{"formula": "MgAgAs-type LuNiSb", "case": "substitutional Cu on the Ni site, 1 out of 8", "xc": "GGA-PBEsol", "unit-cell edge length a [Å]": 6.195, "average of the 8 shortest interatomic distances from the doping site [Å]": 2.719, "relative change in volume per atom [%]": 0.578}
{"formula": "Sc₂PtZn", "sg": "Fm3̄m, no. 225", "xc": "GGA-PBE", "density of states within about 0.2 eV of the Fermi energy [states/eV per atom]": 0.555, "mean Fermi velocity ⟨v_F⟩ [10⁵ m/s]": 4.453}
{"formula": "Pb₃Sn₃S₃TeSe₂", "sg": "Cm, no. 8", "xc": "SevenNet-0 (machine-learned potential)", "formation energy per atom [eV atom⁻¹]": -0.46}
{"formula": "In2AlSb2As", "sg": "Imm2", "case": "(100) surface, 6.6 Å film", "xc": "GGA-PBEsol", "CBM depth below vacuum [eV]": 4.64}
{"formula": "Mg₃Cd₃SeTe₅", "sg": "P3m1, no. 156", "case": "neutral Cd antisite on the Te site (site 1 of 5), supercell size: 36 atoms", "xc": "GGA-PBEsol", "remark": "doubtful", "total magnetization of the cell [μ_B]": 0.445, "maximum local spin moment [μ_B]": 0.046}
{"formula": "ordered GaSc₁.₅Al₀.₅BN₄", "sg": "C2, no. 5", "xc": "MACE-MPA-0 (machine-learned potential)", "remark": "doubtful: it relaxed to a cell whose proportions differ from the given one's by over 8%", "incompressibility [GPa]": 172}
{"formula": "NbVC", "sg": "P3m1, no. 156", "xc": "GGA-PBE", "unit-cell edge length a [Å]": 3.029, "c-axis lattice parameter [Å]": 4.757, "mass per unit volume [g/cm^3]": 6.848, "mean nearest-neighbor separation [Å]": 2.097, "closest atom–atom distance [Å]": 2.057}
{"formula": "AlN", "sg": "P-6m2", "case": "sheet, 1 layer", "xc": "rVV10", "CBM depth below vacuum [eV]": 2.67, "measured": "AlN (P63mc): electron affinity 1.9 eV"}
{"formula": "(100) AlNO₄ surface", "sg": "P2₁, no. 4", "case": "7.8-Å-thick slab", "xc": "GGA-PBEsol", "ionization potential (IP) [eV]": 7.99}
{"formula": "Fe₂Co₃Ga", "sg": "P4/mmm, no. 123", "xc": "GGA-PBEsol", "magnetization M [μB/atom]": 1.63}
{"formula": "CdAl₂Se₄", "sg": "Fd3̄m, no. 227", "case": "neutral Cd vacancy, supercell size: 28 atoms", "xc": "GGA-PBE", "mean radial displacement of the defect's first coordination shell (positive outward) [Å]": -0.049, "maximum displacement of a host atom from its unrelaxed position [Å]": 0.075}
{"formula": "orthorhombic MgSiN2", "sg": "Pna21", "case": "(010) surface, 12.9 Å film", "xc": "GGA-PBEsol", "ionization potential (IP) [eV]": 5.53}
{"formula": "ordered In₀.₅Al₀.₅P", "sg": "R3m, no. 160", "xc": "r²SCAN", "formation energy per atom [eV atom⁻¹]": -0.53}
{"formula": "PtNiGeSi", "sg": "P21/m", "case": "(010) surface, 5.3 Å film", "xc": "SevenNet-l3i5 (machine-learned potential)", "E_surf [J m⁻²]": 1.23}
{"formula": "(0001) Nb₃Te₄ surface", "sg": "P6₃/m, no. 176", "case": "3.7-Å-thick slab", "xc": "GGA-PBE", "E_surf [J m⁻²]": 0.43}
{"formula": "ZrMoS₄", "sg": "P6̄m2, no. 187", "case": "neutral S vacancy (next to 3 Mo), pure-element reservoirs, 24-atom supercell", "xc": "PET-MAD-S 1.6 (machine-learned potential)", "remark": "doubtful: it includes the strain energy of another functional's geometry", "defect formation enthalpy ΔH_f [eV]": 3.31}
{"formula": "Sn₇ZnO₈", "sg": "Cm, no. 8", "case": "free-standing 2D crystal, 1-layer", "xc": "PBE+D3(BJ)", "remark": "doubtful", "ionization potential (IP) [eV]": 5.30}
{"formula": "ordered InTe₀.₅Se₀.₅", "sg": "Cm, no. 8", "case": "free-standing 2D crystal, 1-layer", "xc": "PBE+D3(BJ)", "remark": "doubtful", "CBM depth below vacuum [eV]": 4.14}
{"formula": "Re₃MoO₁₂", "sg": "P4/mmm, no. 123", "xc": "GGA-PBEsol", "mass per unit volume [g/cm^3]": 6.651, "mean nearest-neighbor separation [Å]": 1.866, "unit-cell edge length a [Å]": 5.307, "c-axis lattice parameter [Å]": 7.504, "average nearest-neighbor distance around Re (CN = 5) [Å]": 1.868}
{"formula": "TaSnS₄", "sg": "P2/m, no. 10", "case": "free-standing 2D crystal, 1-layer", "xc": "rev-vdW-DF2", "density of states within about 0.2 eV of the Fermi energy [states/eV per atom]": 0.418}
{"formula": "Ga₁₂Te₉Se₂S", "sg": "P31m, no. 157", "xc": "GGA-PBE", "remark": "doubtful: it includes the strain energy of another functional's geometry", "formation energy per atom [eV atom⁻¹]": -0.39}
{"formula": "zinc-blende GaP", "sg": "F-43m", "case": "Mg substituting for Ga, 6.25% Mg", "xc": "GGA-PBE", "unit-cell edge length a [Å]": 5.524, "average of the 4 shortest interatomic distances from the doping site [Å]": 2.490, "relative change in volume per atom [%]": 0.990}
{"formula": "CoNiSi4", "sg": "Pmmn", "case": "neutral Co interstitial, 24-atom cell", "xc": "GGA-PBEsol", "density of states within about 0.4 eV of the Fermi energy [states/eV per atom]": 0.231}
{"formula": "(001) β-tin Si surface", "sg": "I4₁/amd, no. 141", "case": "7.2-Å-thick slab", "xc": "SCC-DFTB (tight binding)", "density of states within about 0.2 eV of the Fermi energy [states/eV per atom]": 0.418}
{"formula": "Lu₃AlO₆", "sg": "Cm, no. 8", "xc": "GGA-PBEsol", "remark": "doubtful", "reciprocal of the direction-averaged inverse hole effective mass [m0]": 1.201}
{"formula": "Al8Se5S3", "sg": "P3m1", "case": "Sn substituting for Al (site 5 of 8), 1 in 24", "xc": "rSCAN", "remark": "doubtful", "total magnetization of the cell [μ_B]": 0.375, "maximum local spin moment [μ_B]": 0.043}
{"formula": "(110) WCoCuAl surface", "sg": "P4mm, no. 99", "case": "3.9-Å-thick slab", "xc": "r2SCAN+rVV10", "remark": "doubtful: it includes the strain energy of another functional's geometry", "E_surf [J m⁻²]": 2.27}
{"formula": "In₂Sc₅N₇", "sg": "C2/m, no. 12", "xc": "TPSS", "remark": "doubtful: it includes the strain energy of another functional's geometry", "formation energy per atom [eV atom⁻¹]": -1.35}
{"formula": "SnPbGe₆Te₈", "sg": "Cm, no. 8", "xc": "revPBE", "remark": "doubtful: it includes the strain energy of another functional's geometry", "alloy formation enthalpy from the Cm parent compounds SnGe₃Te₄ and PbGe₃Te₄ [meV atom⁻¹]": 0.390}
{"formula": "Zr₂Al", "sg": "I4/mcm, no. 140", "xc": "r2SCAN+SOC", "density of states within about 0.4 eV of the Fermi energy [states/eV per atom]": 1.007}
{"formula": "ordered In₀.₄Ga₀.₄Al₀.₂P", "sg": "Cm, no. 8", "xc": "GGA-PBEsol", "unit-cell edge length a [Å]": 13.16, "unit-cell edge length b [Å]": 3.965, "c-axis lattice parameter [Å]": 9.731, "mass per unit volume [g/cm^3]": 4.134, "mean nearest-neighbor separation [Å]": 2.391, "lattice angle β of the conventional cell [degrees]": 119.4}
{"formula": "ZrTa₄C₅", "sg": "Immm, no. 71", "xc": "PET-OMAD-S (machine-learned potential)", "formation energy per atom [eV atom⁻¹]": -0.77}